Simulation summary

| crystal | space group | system | method | remark | result |
|---|---|---|---|---|---|
| Cd5 S4 Te1 | I-4m2 | sulfur self-interstitial (S_i) | DFT-HSE06 | further charges may be stable | transition level above valence band (+2/0) 0.29 eV; transition level below conduction band (+2/0) 1.09 eV |
| Mn1 Pd3 Ti4 | P4/mmm | - | r2SCAN with spin–orbit coupling | - | magnetic anisotropy constant -0.083 MJ/m³; magnetic anisotropy energy -0.031 meV per magnetic atom |
| ScNbNi2Sn2 | R3m | - | GW (G0W0 from r2SCAN) | - | calculated least direct gap 1.19 eV; calculated band gap with spin-orbit coupling 0.60 eV; calculated least direct gap with spin-orbit coupling 1.17 eV |
| C11H20AuClN2 | C2/c | - | r2SCAN+rVV10 | - | quadrupole coupling size (Au) 882 MHz; highest NQR line (Au) 441 MHz |
| Mg1 Mn5 O24 P6 Ti1 | P1 | - | r2SCAN+U shifted to the HSE06 gap | - | onset of direct absorption at 10 per μm 4.08 eV |
| Ag2CuSbS4 | I-42m | holes | HSE06 with spin–orbit coupling | - | Seebeck coefficient at 300 K (doping 1e+18 per cm³) 530 μV/K; Seebeck coefficient at 300 K (doping 1e+19 per cm³) 334 μV/K; Seebeck coefficient at 300 K (doping 1e+20 per cm³) 155 μV/K; Seebeck coefficient at 300 K (doping 1e+21 per cm³) 57 μV/K |
| Cd1 P4 | P21/c | hydrogen in an interstitial position (H_i) | DFT-HSE06 | - | transition level above valence band (+1/-1) 0.55 eV; transition level below conduction band (+1/-1) 0.48 eV |
| La2IrZn2 | C2/m | 193Ir Mössbauer spectrum | DFT-r2SCAN | - | quadrupole splitting (Ir) -6.03 mm/s; field gradient Vzz (Ir) -37.7 ×10²¹ V/m²; field gradient's asymmetry (Ir) 0.47 |
| Br1 Tb1 | R-3m | - | r2SCAN+rVV10 | 4f levels left out | energy above hull 14 meV/atom; net moment without 4f moments 0.00 μB per formula unit |
| mullite-type Bi2Fe4O9 | - | - | DFT-r2SCAN | - | Curie Weiss temperature -1130 K |
| cubic Ge(110) on a perovskite GdScO3(001) substrate | - | - | r2SCAN+rVV10 | - | interface dipole 1.64 eV |
| Ni1 Pt6 Ru1 | C2/m | - | DFT-r2SCAN | - | field gradient's asymmetry (Ru) 0.16 |
| Ba4Mn2O7 | Cmce | - | r2SCAN with spin–orbit coupling | - | magnetic anisotropy constant 0.077 MJ/m³; magnetic anisotropy energy 0.051 meV per magnetic atom |
| N2 P1 Sc4 | Cmcm | - | DFT-r2SCAN | - | field gradient's asymmetry (P) 0.44; field gradient's asymmetry (N) 0.31 |
| Au1 Co1 S2 | R-3m | - | DFT-r2SCAN | - | quadrupole coupling size (Au) 603 MHz; highest NQR line (Au) 301 MHz |
| TiB2 contact on InGaAs2(110) | - | - | r2SCAN with HSE06 band edges | this method failed a lab check: a barrier's change between two contacts on one III–V crystal; this method failed a lab check: a barrier's change between two nitrides or other such compounds on Si or Ge | electron barrier -0.28 eV |